{"formula": "trigonal Se(10-10) grown on tetragonal Dy2O2Te(103)", "xc": "r2SCAN+rVV10 with HSE06 band edges", "remark": "4f levels left out", "barrier height for holes going from Se to Dy2O2Te [eV]": -0.34, "barrier height for electrons going from Dy2O2Te to Se [eV]": -0.43}
{"formula": "R-3m RbHoSe2(10-14) on Fm-3m Mg2Si(110)", "xc": "r2SCAN+rVV10 with HSE06 band edges", "remark": "4f levels left out", "barrier height for holes going from RbHoSe2 to Mg2Si [eV]": -2.04, "barrier height for electrons going from Mg2Si to RbHoSe2 [eV]": -0.02}
{"formula": "I-42d ZnSiAs2(110) on I-42d AgGaS2(110), fit 2", "xc": "DFT-HSE06", "remark": "this method missed its lab check", "barrier height for holes going from ZnSiAs2 to AgGaS2 [eV]": 0.93, "barrier height for electrons going from AgGaS2 to ZnSiAs2 [eV]": 0.34}
{"formula": "tetragonal CdGeAs2(110) grown on tetragonal AgInSe2(110)", "xc": "DFT-HSE06", "remark": "not checked against measurements", "barrier height for holes going from CdGeAs2 to AgInSe2 [eV]": 0.52, "barrier height for electrons going from AgInSe2 to CdGeAs2 [eV]": 0.09}
{"formula": "P-4m2 Ga2AsP(112) [zincblende (110)] on P63/mmc MoS2(0001)", "xc": "r2SCAN+rVV10 with HSE06 band edges", "barrier height for holes going from Ga2AsP to MoS2 [eV]": 0.23, "barrier height for electrons going from MoS2 to Ga2AsP [eV]": 0.54}
{"formula": "cubic CuBr(110) grown on tetragonal AlInAs2(100) [zincblende (110)]", "xc": "DFT-HSE06", "remark": "not checked against measurements", "barrier height for holes going from CuBr to AlInAs2 [eV]": -0.55, "barrier height for electrons going from AlInAs2 to CuBr [eV]": 0.21}
{"formula": "cubic TaRuSb(110) grown on tetragonal ZrO2(100)", "xc": "r2SCAN+rVV10 with HSE06 band edges", "barrier height for holes going from TaRuSb to ZrO2 [eV]": 3.74, "barrier height for electrons going from ZrO2 to TaRuSb [eV]": -0.71}
{"formula": "trigonal Ba5Nb4O15(0001) grown on tetragonal AuBr(001)", "xc": "r2SCAN+rVV10 with HSE06 band edges", "barrier height for holes going from Ba5Nb4O15 to AuBr [eV]": -0.51, "barrier height for electrons going from AuBr to Ba5Nb4O15 [eV]": 1.09}
{"formula": "rhombohedral CuRhO2(01-12) grown on monoclinic Cu2SiS3(010)", "xc": "r2SCAN+rVV10 with HSE06 band edges", "barrier height for holes going from CuRhO2 to Cu2SiS3 [eV]": 0.01, "barrier height for electrons going from Cu2SiS3 to CuRhO2 [eV]": -0.20}
{"formula": "Fm-3m BaSe(100) on Pbcn AlTaO4(010)", "xc": "r2SCAN+rVV10 with HSE06 band edges", "barrier height for holes going from BaSe to AlTaO4 [eV]": 1.98, "barrier height for electrons going from AlTaO4 to BaSe [eV]": -0.34}
{"formula": "hexagonal Al5C3N(0001) grown on trigonal La2O3(0001)", "xc": "r2SCAN+rVV10 with HSE06 band edges", "barrier height for holes going from Al5C3N to La2O3 [eV]": 1.82, "barrier height for electrons going from La2O3 to Al5C3N [eV]": -1.16}
{"formula": "I-42d ZnSnP2(110) on F-43m ZnS(110)", "xc": "DFT-HSE06", "remark": "not checked against measurements", "barrier height for holes going from ZnSnP2 to ZnS [eV]": 1.24, "barrier height for electrons going from ZnS to ZnSnP2 [eV]": -0.44}
{"formula": "TiO2(112) (I41/amd) grown on cubic SrTiO3(100)", "xc": "r2SCAN+rVV10 with HSE06 band edges", "barrier height for holes going from TiO2 to SrTiO3 [eV]": -0.33, "barrier height for electrons going from SrTiO3 to TiO2 [eV]": -0.08, "lab value": "the interface of SrTiO3 with TiO2 (anatase): valence band offset 0.2 eV (TiO2's edge is the higher)"}
{"formula": "P-3m1 SrZn2As2(10-11) on P4/mmm K2PtCl4(111)", "xc": "r2SCAN+rVV10 with HSE06 band edges", "barrier height for holes going from SrZn2As2 to K2PtCl4 [eV]": 2.40, "barrier height for electrons going from K2PtCl4 to SrZn2As2 [eV]": 0.41}
{"formula": "I-42d AgInS2(101) on I-42d AgAlSe2(101)", "xc": "r2SCAN+rVV10 with HSE06 band edges", "remark": "not checked against measurements", "barrier height for holes going from AgInS2 to AgAlSe2 [eV]": -0.05, "barrier height for electrons going from AgAlSe2 to AgInS2 [eV]": -0.91}
{"formula": "orthorhombic YScO3(100) grown on cubic Cu3TaS4(110)", "xc": "r2SCAN+rVV10 with HSE06 band edges", "barrier height for holes going from YScO3 to Cu3TaS4 [eV]": -1.53, "barrier height for electrons going from Cu3TaS4 to YScO3 [eV]": 1.92}
{"formula": "orthorhombic Na2S5(011) grown on orthorhombic ZnGeN2(010)", "xc": "r2SCAN+rVV10 with HSE06 band edges", "barrier height for holes going from Na2S5 to ZnGeN2 [eV]": 0.58, "barrier height for electrons going from ZnGeN2 to Na2S5 [eV]": 0.09}
{"formula": "SiO2(101) (P41212) grown on rhombohedral NiTiO3(0001)", "xc": "r2SCAN+rVV10 with HSE06 band edges", "barrier height for holes going from SiO2 to NiTiO3 [eV]": -1.59, "barrier height for electrons going from NiTiO3 to SiO2 [eV]": 1.80}
{"formula": "Pbca HfO2(001) on P41212 SiO2(001)", "xc": "r2SCAN+rVV10 with HSE06 band edges", "barrier height for holes going from HfO2 to SiO2 [eV]": 0.24, "barrier height for electrons going from SiO2 to HfO2 [eV]": -1.30}
{"formula": "I-42d ZnSnAs2(110) on F-43m CuI(110)", "xc": "r2SCAN+rVV10 with dielectric-dependent hybrid r2SCAN band edges", "remark": "not checked against measurements", "barrier height for holes going from ZnSnAs2 to CuI [eV]": 0.50, "barrier height for electrons going from CuI to ZnSnAs2 [eV]": -1.81}
{"formula": "tetragonal CuGaS2(101) grown on hexagonal BeO(11-20)", "xc": "r2SCAN+rVV10 with HSE06 band edges", "barrier height for holes going from CuGaS2 to BeO [eV]": 3.39, "barrier height for electrons going from BeO to CuGaS2 [eV]": -4.02}
{"formula": "hexagonal MoS2(0001) grown on hexagonal Ca5P3O12F(0001)", "xc": "r2SCAN+rVV10 with HSE06 band edges", "barrier height for holes going from MoS2 to Ca5P3O12F [eV]": 1.63, "barrier height for electrons going from Ca5P3O12F to MoS2 [eV]": -4.47}
{"formula": "tetragonal BaTiO3(100) grown on cubic YNiBi(100)", "xc": "r2SCAN+rVV10 with HSE06 band edges", "barrier height for holes going from BaTiO3 to YNiBi [eV]": -3.64, "barrier height for electrons going from YNiBi to BaTiO3 [eV]": -0.58}
{"formula": "F-43m ZnS(110) on Fm-3m BaS(100)", "xc": "r2SCAN+rVV10 with HSE06 band edges", "barrier height for holes going from ZnS to BaS [eV]": -0.26, "barrier height for electrons going from BaS to ZnS [eV]": 0.08}
{"formula": "rhombohedral Ga2O3(01-12) grown on orthorhombic LaGaO3(110)", "xc": "r2SCAN+rVV10 with HSE06 band edges", "barrier height for holes going from Ga2O3 to LaGaO3 [eV]": -0.21, "barrier height for electrons going from LaGaO3 to Ga2O3 [eV]": -1.08}
{"formula": "tetragonal InGaP2(001) [zincblende (100)] grown on tetragonal ZnSnP2(100), fit 2", "xc": "r2SCAN+rVV10", "remark": "not checked against measurements", "barrier height for holes going from InGaP2 to ZnSnP2 [eV]": -0.08, "barrier height for electrons going from ZnSnP2 to InGaP2 [eV]": 0.01}
{"formula": "tetragonal MgF2(100) grown on orthorhombic LaGaO3(100)", "xc": "r2SCAN+rVV10 with HSE06 band edges", "barrier height for holes going from MgF2 to LaGaO3 [eV]": -2.41, "barrier height for electrons going from LaGaO3 to MgF2 [eV]": 1.72}
{"formula": "tetragonal AlGaAs2(112) [zincblende (110)] grown on tetragonal ZnSiAs2(110), fit 3", "xc": "r2SCAN+rVV10", "remark": "not checked against measurements", "barrier height for holes going from AlGaAs2 to ZnSiAs2 [eV]": -0.12, "barrier height for electrons going from ZnSiAs2 to AlGaAs2 [eV]": -0.08}
{"formula": "P-4m2 CdZnTe2(100) [zincblende (110)] on P-4m2 InGaSb2(100) [zincblende (110)]", "xc": "DFT-HSE06", "remark": "not checked against measurements", "barrier height for holes going from CdZnTe2 to InGaSb2 [eV]": -0.78, "barrier height for electrons going from InGaSb2 to CdZnTe2 [eV]": 0.64}
{"formula": "orthorhombic Li2PdO2(011) grown on hexagonal LiNbO2(0001)", "xc": "r2SCAN+rVV10 with HSE06 band edges", "barrier height for holes going from Li2PdO2 to LiNbO2 [eV]": -2.35, "barrier height for electrons going from LiNbO2 to Li2PdO2 [eV]": -1.47}
{"formula": "cubic ZnS(110) grown on tetragonal CuAlS2(110), fit 3", "xc": "r2SCAN+rVV10 with dielectric-dependent hybrid r2SCAN band edges", "remark": "this method missed its lab check", "barrier height for holes going from ZnS to CuAlS2 [eV]": -0.95, "barrier height for electrons going from CuAlS2 to ZnS [eV]": -0.42}
{"formula": "tetragonal ZnSiAs2(110) grown on orthorhombic InS(100)", "xc": "r2SCAN+rVV10 with HSE06 band edges", "barrier height for holes going from ZnSiAs2 to InS [eV]": 1.70, "barrier height for electrons going from InS to ZnSiAs2 [eV]": 1.51}